Relaxed structures from a DFT study of N on Si's site at the C core of the 30° Shockley partial in SiC (F-43m)

They can include metastable forms and reference structures, such as a clean host or a free molecule. Learned potentials proposed many of the starting structures, and made any amorphous part.

The defect in the dipole's cell (C288NSi287, net moment 1 μB), relaxed in r2SCAN:
576
Lattice="16.4965 -15.1155 0.7512 15.6266 15.1155 -0.6638 0 0 12.3218" pbc="T T T"
C 9.609 7.223 -0.272
Si 20.34 5.351 -0.165
C 20.323 7.231 -0.167
Si 11.405 7.85 -0.187
Si 22.091 7.863 -0.226
C 11.426 9.745 -0.165
C 16.851 2.198 -0.055
Si 13.267 2.821 -0.093
Si 18.616 2.832 -0.08
C 13.221 4.707 -0.141
C 18.572 4.717 -0.122
Si 15.003 5.337 -0.12
C 14.99 7.224 -0.129
Si 16.771 7.854 -0.123
C 16.779 9.739 -0.096
Si 13.223 10.37 -0.103
Si 18.556 10.37 -0.11
Si 11.646 0.296 0.029
C 18.569 12.25 -0.048
C 13.272 12.261 -0.031
Si 15.072 12.899 -0.009
C 9.942 -0.36 0.099
Si 9.913 -2.238 0.169
Si 20.632 -2.188 0.177
C 22.521 -5.336 0.317
Si 8.207 -4.764 0.317
C 8.099 -2.893 0.272
C 24.323 -2.761 0.335
Si 24.316 -4.683 0.388
C 6.455 -5.391 0.466
Si 4.696 -2.219 0.609
Si 26.151 -2.174 0.656
C 4.706 -0.332 0.702
Si 3.029 0.325 0.766
C 31.683 -0.321 0.852
Si 29.928 0.318 0.901
C 3.233 2.213 0.921
C 26.304 -0.286 0.957
Si 5.061 2.806 0.984
Si 26.523 2.897 1.136
C 5.1 4.702 1.059
C 26.544 4.769 1.165
Si 6.905 5.311 1.19
Si 8.71 7.869 1.242
C 7.338 -0.507 1.294
C 8.782 2.141 1.325
C 24.751 2.35 1.257
C 10.524 4.698 1.33
Si 22.994 5.393 1.287
C 22.981 7.263 1.295
Si 10.563 2.806 1.387
Si 21.271 2.848 1.402
C 15.902 4.71 1.428
C 21.235 4.732 1.366
Si 12.313 5.332 1.383
Si 17.677 5.34 1.419
C 12.306 7.223 1.367
C 17.658 7.224 1.412
Si 14.094 7.851 1.409
Si 19.432 7.852 1.385
C 14.109 9.741 1.437
C 19.428 9.732 1.411
C 23.088 -0.309 1.491
Si 19.598 0.321 1.549
C 14.176 2.193 1.471
C 19.515 2.206 1.465
Si 15.948 2.824 1.473
Si 15.895 10.37 1.455
C 15.932 12.26 1.521
Si 17.714 12.898 1.519
C 12.508 -0.326 1.605
C 17.842 -0.318 1.58
Si 8.982 0.264 1.571
Si 14.269 0.307 1.575
Si 24.728 0.53 1.593
C 14.401 -12.902 1.693
Si 16.184 -12.271 1.674
C 16.231 -10.381 1.729
Si 18.017 -9.754 1.742
C 14.444 -5.346 1.74
Si 16.218 -4.719 1.73
C 10.797 -2.847 1.732
C 16.169 -2.834 1.678
Si 12.577 -2.209 1.677
Si 17.939 -2.203 1.679
Si 12.69 -9.735 1.775
C 12.69 -7.854 1.787
C 18.032 -7.864 1.762
Si 14.464 -7.23 1.758
Si 19.821 -7.24 1.799
C 19.812 -5.348 1.778
Si 10.872 -4.724 1.789
Si 21.599 -4.713 1.828
C 21.557 -2.824 1.762
Si 23.335 -2.159 1.785
C 23.417 -7.891 1.919
Si 9.124 -7.222 1.876
C 9.099 -5.33 1.869
Si 7.324 -2.291 1.894
C 25.222 -5.333 1.965
Si 5.569 -4.76 2.026
Si 27.028 -4.728 2.114
C 5.569 -2.889 2.087
Si 5.782 0.275 2.143
C 27.068 -2.834 2.191
Si 28.887 -2.216 2.269
C 2.177 -0.323 2.297
Si 0.434 0.318 2.339
C 29.031 -0.322 2.421
Si 27.297 0.324 2.506
C 5.986 2.151 2.52
C 27.378 2.226 2.645
Si 25.658 5.394 2.723
Si 7.815 2.744 2.788
Si 23.89 2.951 2.825
C 7.813 4.662 2.769
C 23.876 4.804 2.814
Si 9.607 5.319 2.843
C 9.61 7.227 2.81
C 22.163 2.227 2.942
C 13.219 4.706 2.94
Si 20.342 5.351 2.915
C 20.324 7.232 2.912
Si 11.405 7.853 2.894
Si 22.094 7.87 2.855
C 11.423 9.75 2.917
Si 22.223 0.333 3.041
C 11.481 2.183 2.967
C 16.854 2.197 3.023
Si 13.264 2.818 2.991
Si 18.617 2.832 3
C 18.573 4.716 2.958
Si 15.002 5.335 2.961
C 14.988 7.223 2.952
Si 16.769 7.852 2.958
C 16.777 9.74 2.985
Si 13.219 10.371 2.98
Si 18.556 10.368 2.971
C 18.59 12.26 3.03
C 15.185 -0.321 3.119
C 20.485 -0.309 3.117
Si 11.579 0.302 3.126
Si 16.941 0.311 3.105
C 13.261 12.263 3.055
Si 15.058 12.898 3.077
C 17.056 -12.902 3.205
Si 18.853 -12.272 3.219
C 13.493 -2.839 3.218
C 18.854 -2.832 3.244
Si 15.261 -2.206 3.201
C 9.787 -0.342 3.207
Si 13.528 -12.265 3.252
C 13.567 -10.375 3.299
C 18.904 -10.382 3.285
Si 20.703 -9.767 3.34
Si 15.346 -9.748 3.278
C 15.355 -7.86 3.295
Si 11.799 -7.23 3.335
Si 17.136 -7.234 3.297
C 11.777 -5.352 3.316
C 17.12 -5.347 3.28
Si 13.545 -4.721 3.276
Si 18.902 -4.72 3.3
Si 9.934 -2.217 3.295
Si 20.629 -2.194 3.262
C 10.025 -7.851 3.39
C 20.723 -7.868 3.353
Si 22.518 -7.242 3.431
C 22.523 -5.332 3.397
Si 8.213 -4.729 3.444
C 24.333 -2.751 3.412
C 6.454 -5.371 3.542
Si 24.32 -4.679 3.467
C 8.176 -2.817 3.456
Si 4.751 -2.239 3.66
Si 26.182 -2.186 3.734
C 4.93 -0.346 3.738
Si 3.137 0.307 3.824
C 31.651 -0.322 3.942
C 26.42 -0.317 4.049
Si 29.904 0.319 3.994
Si 24.774 0.528 3.958
C 3.256 2.201 3.995
Si 5.07 2.811 4.057
C 5.104 4.708 4.135
Si 26.537 2.904 4.219
C 26.549 4.774 4.242
C 24.78 2.343 4.342
Si 6.907 5.317 4.269
Si 8.71 7.872 4.322
C 8.751 2.127 4.418
C 10.518 4.692 4.412
C 21.233 4.731 4.447
Si 22.992 5.393 4.374
C 12.304 7.222 4.447
C 22.983 7.259 4.376
C 14.182 2.195 4.549
C 19.511 2.206 4.546
Si 10.552 2.796 4.472
Si 21.266 2.848 4.485
C 15.904 4.711 4.508
Si 12.311 5.329 4.464
Si 17.678 5.34 4.499
C 17.658 7.223 4.492
Si 14.094 7.85 4.489
Si 19.433 7.85 4.466
C 14.109 9.741 4.517
C 19.429 9.73 4.493
Si 15.895 10.37 4.536
C 23.197 -0.272 4.597
Si 14.282 0.309 4.638
Si 19.587 0.321 4.639
Si 15.952 2.826 4.552
C 15.937 12.26 4.598
Si 17.721 12.898 4.591
C 12.531 -0.327 4.657
C 17.834 -0.318 4.664
C 14.392 -12.901 4.775
Si 16.178 -12.268 4.756
C 16.228 -10.378 4.811
Si 18.015 -9.75 4.824
C 18.032 -7.86 4.843
Si 14.464 -7.229 4.838
C 14.444 -5.345 4.819
Si 16.218 -4.719 4.81
C 10.859 -2.858 4.807
C 16.168 -2.833 4.757
C 21.574 -2.81 4.842
Si 12.609 -2.212 4.755
Si 17.937 -2.203 4.759
Si 8.927 0.262 4.816
Si 12.693 -9.732 4.854
C 12.691 -7.853 4.866
Si 9.136 -7.25 4.947
Si 19.822 -7.236 4.88
C 9.128 -5.386 4.935
C 19.815 -5.342 4.858
Si 10.889 -4.738 4.863
Si 21.605 -4.705 4.908
Si 23.364 -2.141 4.873
C 23.418 -7.887 4.999
C 25.221 -5.331 5.047
Si 5.574 -4.766 5.112
Si 7.332 -2.292 5.093
Si 27.027 -4.727 5.201
C 5.574 -2.898 5.172
C 27.064 -2.834 5.287
C 2.198 -0.322 5.34
Si 28.881 -2.21 5.36
Si 0.448 0.317 5.395
Si 5.716 0.293 5.379
C 29.006 -0.315 5.526
Si 27.25 0.338 5.607
C 5.954 2.179 5.611
C 7.338 -0.486 5.672
C 27.376 2.232 5.731
Si 25.657 5.385 5.805
Si 7.798 2.757 5.875
Si 23.895 2.908 5.895
C 7.808 4.671 5.85
C 23.88 4.779 5.89
Si 9.606 5.321 5.924
C 9.61 7.229 5.89
Si 22.094 7.863 5.936
C 11.5 2.185 6.043
C 22.159 2.227 6.017
C 13.224 4.711 6.02
C 18.573 4.716 6.039
Si 15.005 5.338 6.041
Si 20.341 5.349 5.997
C 14.99 7.225 6.033
C 20.324 7.228 5.993
Si 11.407 7.853 5.975
Si 16.77 7.852 6.038
C 11.428 9.748 5.997
Si 22.257 0.344 6.104
C 16.853 2.198 6.106
Si 13.272 2.825 6.069
Si 18.617 2.832 6.082
C 16.777 9.739 6.066
Si 13.225 10.371 6.061
Si 18.555 10.365 6.05
C 18.577 12.25 6.11
C 13.276 12.262 6.135
C 15.175 -0.318 6.205
C 20.501 -0.303 6.181
Si 11.669 0.299 6.193
Si 16.935 0.312 6.189
Si 15.079 12.899 6.161
C 17.06 -12.903 6.279
Si 13.526 -12.264 6.337
Si 18.857 -12.274 6.294
C 13.511 -2.836 6.304
C 18.855 -2.83 6.323
Si 15.269 -2.204 6.284
Si 20.631 -2.188 6.338
C 9.977 -0.365 6.262
C 13.566 -10.374 6.382
C 18.906 -10.383 6.36
Si 20.703 -9.767 6.418
Si 15.345 -9.747 6.36
C 15.354 -7.859 6.376
C 20.723 -7.869 6.434
Si 11.799 -7.234 6.417
Si 17.135 -7.233 6.379
C 11.782 -5.355 6.4
C 17.12 -5.345 6.361
Si 13.549 -4.72 6.359
Si 18.902 -4.718 6.38
Si 9.997 -2.257 6.364
C 10.027 -7.862 6.475
Si 22.517 -7.243 6.512
C 22.521 -5.334 6.479
Si 8.261 -4.819 6.511
Si 24.317 -4.682 6.55
C 8.285 -2.999 6.476
C 24.323 -2.76 6.496
C 6.468 -5.388 6.619
Si 4.713 -2.23 6.734
Si 26.151 -2.174 6.818
C 4.737 -0.335 6.836
Si 3.05 0.32 6.919
C 31.685 -0.321 7.017
C 26.304 -0.285 7.119
Si 29.93 0.318 7.064
C 3.236 2.212 7.081
Si 5.057 2.82 7.141
C 5.099 4.712 7.223
Si 26.523 2.896 7.298
C 26.544 4.767 7.327
C 7.373 -0.505 7.408
C 24.751 2.349 7.418
Si 6.905 5.315 7.353
Si 22.994 5.39 7.449
Si 8.71 7.871 7.404
C 8.786 2.139 7.479
Si 10.564 2.806 7.544
C 10.526 4.699 7.49
C 21.235 4.731 7.528
Si 12.315 5.333 7.543
C 12.308 7.225 7.529
C 22.985 7.257 7.457
Si 19.438 7.856 7.545
C 14.18 2.196 7.633
C 19.515 2.207 7.627
Si 15.951 2.827 7.634
Si 21.271 2.848 7.563
C 15.905 4.713 7.589
Si 17.679 5.343 7.58
C 17.662 7.227 7.573
Si 14.097 7.853 7.571
C 14.115 9.744 7.6
C 19.441 9.737 7.569
Si 15.904 10.372 7.62
C 17.843 -0.317 7.742
C 23.087 -0.309 7.652
Si 9.005 0.259 7.72
Si 14.279 0.311 7.738
Si 19.599 0.321 7.711
C 15.958 12.262 7.691
Si 17.755 12.897 7.689
Si 16.185 -12.271 7.836
C 16.172 -2.832 7.841
Si 12.625 -2.212 7.842
Si 17.941 -2.202 7.841
C 12.527 -0.326 7.77
Si 24.727 0.529 7.754
C 14.401 -12.901 7.855
C 16.23 -10.381 7.892
Si 18.017 -9.754 7.905
Si 12.689 -9.735 7.937
C 12.689 -7.855 7.95
C 18.031 -7.864 7.924
Si 14.463 -7.229 7.92
C 14.445 -5.345 7.903
C 19.811 -5.348 7.94
Si 16.219 -4.718 7.892
C 10.891 -2.861 7.896
C 21.556 -2.823 7.924
Si 23.334 -2.159 7.947
Si 9.142 -7.259 8.041
Si 19.82 -7.24 7.962
C 9.141 -5.406 8.037
Si 10.895 -4.74 7.952
Si 21.598 -4.713 7.99
Si 7.379 -2.313 7.962
C 23.417 -7.889 8.082
C 25.222 -5.332 8.127
Si 5.589 -4.755 8.18
C 5.612 -2.884 8.216
Si 27.029 -4.727 8.276
Si 5.81 0.272 8.283
C 27.069 -2.834 8.353
Si 28.888 -2.216 8.431
C 2.197 -0.324 8.456
Si 0.446 0.315 8.499
C 29.031 -0.321 8.582
Si 27.297 0.325 8.668
C 5.989 2.15 8.667
C 27.378 2.226 8.807
Si 7.812 2.73 8.943
C 7.815 4.654 8.93
Si 25.66 5.388 8.891
Si 23.89 2.95 8.987
C 23.876 4.802 8.977
Si 9.606 5.313 9.003
C 9.61 7.223 8.971
Si 22.098 7.877 9.017
C 11.478 2.176 9.126
C 22.163 2.226 9.103
C 13.219 4.705 9.101
C 18.576 4.72 9.119
Si 15.004 5.338 9.122
Si 20.344 5.355 9.077
C 14.994 7.227 9.113
C 20.328 7.238 9.074
Si 11.405 7.852 9.055
Si 16.778 7.859 9.119
C 11.425 9.749 9.078
C 16.796 9.749 9.148
Si 13.222 10.372 9.141
Si 18.583 10.381 9.132
Si 22.223 0.333 9.203
C 16.855 2.2 9.185
Si 13.262 2.817 9.152
Si 18.618 2.834 9.162
C 13.266 12.264 9.215
C 18.669 12.269 9.211
Si 15.066 12.898 9.237
C 15.189 -0.319 9.285
C 20.485 -0.309 9.279
Si 11.581 0.294 9.285
Si 16.943 0.313 9.268
C 17.061 -12.904 9.367
Si 13.528 -12.264 9.414
Si 18.858 -12.276 9.38
C 18.906 -10.385 9.447
Si 15.346 -9.748 9.44
C 17.119 -5.346 9.443
Si 13.55 -4.721 9.444
C 8.305 -2.93 9.391
C 13.509 -2.838 9.395
C 18.853 -2.832 9.407
Si 9.971 -2.239 9.423
Si 15.27 -2.205 9.37
Si 20.628 -2.194 9.424
C 9.791 -0.365 9.356
C 13.566 -10.374 9.462
Si 20.704 -9.77 9.505
C 15.354 -7.86 9.457
C 20.723 -7.871 9.518
Si 11.801 -7.233 9.502
Si 17.135 -7.234 9.459
C 11.784 -5.355 9.489
Si 18.901 -4.72 9.462
C 10.031 -7.863 9.566
Si 22.518 -7.243 9.593
C 22.523 -5.332 9.559
Si 8.236 -4.748 9.581
Si 24.319 -4.679 9.629
C 24.332 -2.751 9.573
C 6.468 -5.363 9.703
Si 4.868 -2.221 9.831
Si 26.181 -2.186 9.895
C 4.961 -0.34 9.892
Si 3.152 0.301 9.982
C 31.656 -0.322 10.1
Si 24.773 0.528 10.119
C 26.419 -0.317 10.211
Si 29.907 0.318 10.153
C 3.265 2.195 10.157
Si 5.081 2.789 10.218
C 5.109 4.692 10.3
Si 26.537 2.904 10.383
C 26.55 4.773 10.41
Si 6.909 5.309 10.43
C 24.78 2.344 10.504
Si 22.992 5.395 10.535
C 22.982 7.262 10.539
Si 8.709 7.868 10.483
C 8.725 2.072 10.584
Si 10.538 2.768 10.634
Si 21.267 2.849 10.646
C 10.509 4.674 10.572
C 21.234 4.733 10.608
Si 12.306 5.32 10.624
C 12.302 7.216 10.608
Si 14.094 7.848 10.65
Si 19.449 7.871 10.627
C 14.18 2.195 10.71
C 19.511 2.207 10.707
Si 15.952 2.828 10.713
C 15.907 4.715 10.669
Si 17.683 5.348 10.66
C 17.67 7.238 10.654
C 14.112 9.74 10.677
C 19.464 9.771 10.657
Si 15.902 10.371 10.694
Si 17.739 12.9 10.748
C 12.524 -0.328 10.821
C 17.835 -0.317 10.827
C 23.196 -0.273 10.758
Si 14.278 0.309 10.801
Si 19.587 0.321 10.801
C 15.948 12.262 10.754
C 14.394 -12.901 10.936
Si 16.18 -12.27 10.916
C 16.169 -2.833 10.926
Si 12.599 -2.212 10.922
Si 17.938 -2.203 10.924
C 16.229 -10.379 10.972
Si 18.016 -9.751 10.985
Si 12.693 -9.732 11.019
C 12.691 -7.852 11.034
C 18.032 -7.861 11.004
Si 14.465 -7.229 11.002
Si 19.822 -7.237 11.042
C 14.444 -5.345 10.987
C 19.815 -5.343 11.02
Si 10.882 -4.732 11.028
Si 16.218 -4.719 10.975
C 10.842 -2.854 10.975
C 21.574 -2.81 11.004
Si 23.364 -2.141 11.034
Si 8.888 0.169 10.96
Si 9.133 -7.24 11.114
C 9.119 -5.372 11.105
Si 21.605 -4.706 11.07
C 23.418 -7.893 11.16
C 25.221 -5.333 11.207
Si 5.628 -4.719 11.28
Si 27.026 -4.729 11.361
C 5.74 -2.798 11.428
C 27.063 -2.835 11.446
Si 28.88 -2.21 11.518
C 2.202 -0.321 11.497
N 7.165 -2.197 11.625
Si 5.698 0.243 11.562
Si 0.45 0.316 11.552
C 29.006 -0.315 11.684
Si 27.25 0.337 11.768
C 5.973 2.131 11.781
C 7.244 -0.71 11.922
C 27.377 2.231 11.893
Si 7.8 2.74 12.04
C 7.808 4.657 12.01
Si 25.654 5.394 11.97
Si 23.895 2.91 12.056
C 23.88 4.782 12.052
Si 9.604 5.313 12.084
C 11.492 2.179 12.206
C 22.16 2.228 12.178
C 20.502 -0.303 12.343
Si 16.932 0.311 12.35
Si 22.257 0.345 12.265
C 17.063 -12.904 12.44
Si 15.258 -2.205 12.45
C 15.169 -0.32 12.366
Si 13.527 -12.265 12.498
Si 18.86 -12.275 12.453
C 13.567 -10.375 12.543
C 18.907 -10.385 12.52
Si 15.346 -9.748 12.521
C 15.356 -7.861 12.537
Si 17.136 -7.234 12.54
C 17.122 -5.346 12.523
Si 13.543 -4.719 12.523
Si 18.903 -4.718 12.541
C 13.491 -2.835 12.473
C 18.856 -2.83 12.485
Si 20.705 -9.774 12.579
C 20.724 -7.874 12.595
C 10.021 -7.845 12.645
Si 11.796 -7.227 12.582
C 11.772 -5.347 12.568
Si 22.517 -7.246 12.672
